Formula & Case & Theory & Remark & Isotropic ⁴⁷Ti hyperfine coupling a [MHz] & Axial ⁴⁷Ti hyperfine coupling b (A∥ = a + 2b) [MHz] \\
\hline
rutile (titanium dioxide) & Ni$_{\mathrm{Ti}}$ center, charge -2, spin 1, about D2h symmetry, nucleus: Ti with 6 O at 1.87 to 2.01 Å, 2.9 Å from the atom with the most spin, mean of 2 alike & DD-PBE0 on HSE06 geometries & hardly checked against measurements for such a metal & 0.35 & -0.16 \\